Calculated properties

Formula	Space group	Case	Theory	Result
solid hydrogen peroxide (HO)	P41212	+2.4% biaxial strain in the (110) plane	HSE06+D3	lowest q = 0 optical phonon frequency ν$_{opt}$ (minus sign if imaginary) 86.13 cm^-1
cesium thallium tantalum selenide (Cs$_{2}$TlTaSe$_{4}$)	I$\bar{4}$2m, no. 121	-	r²SCAN	ω$_{max}$(Γ) of the simulation cell 273.7 cm^-1